Calculated properties

Within LC-ωPBE-D3(BJ)/SMD//B3LYP-D4 with no outer waters, the aqueous conversion of [ScF3(OH)(H2O)2]⁻ (distorted octahedral, singlet) to [ScF3(OH)]⁻ (tetrahedral, singlet) (balanced with H2O(l)) (remark: not checked against measurements) is found to have a ΔG° at 25 °C of -0.9 kJ mol⁻¹. Within r²SCAN-D4/SMD//B3LYP-D4 with no outer waters, the aqueous conversion of [Ag(C3H2O4)2]³⁻ (linear, singlet, ligand bound by 2 carboxyl O) to [Ag(C3H2O4)2]³⁻ (T-shaped, singlet, ligand bound by 3 carboxyl O) (ligand, in any protonation state: malonate) (remark: not checked against measurements) is found to have a ΔG° at 25 °C of 1.7 kJ mol⁻¹. Within LC-ωPBE-D3(BJ)/SMD//B3LYP-D4 with no outer waters, the aqueous conversion of [Cr(CH3N5)(OH)2(H2O)3]⁺ (octahedral, quartet, ligand bound by 1 ring N, protonated at ring N) to [Cr(CH2N5)(OH)(H2O)4]⁺ (octahedral, quartet, ligand bound by 1 ring N) (balanced by liquid water; ligand, in any protonation state: 5-aminotetrazolate) (remark: not checked against measurements) is found to have a ΔG° at 25 °C of 14.6 kJ mol⁻¹. the aqueous conversion of [Sn(NH2OH)(OH)(H2O)2]⁺ (seesaw, singlet, ligand bound by 1 O on N, protonated at amine N) to [Sn(NH2OH)(OH)(H2O)3]⁺ (square pyramidal, singlet, ligand bound by 1 O on N, protonated at amine N) (balanced by liquid water; ligand, in any protonation state: hydroxylamine) was studied in ωB97M-V/SMD//B3LYP-D4 with 12 explicit outer waters and a learned potential's vibrations (remark: not checked against measurements; unsure by about 10 kJ/mol), where its ΔG° at 25 °C equals 3.0 kJ mol⁻¹.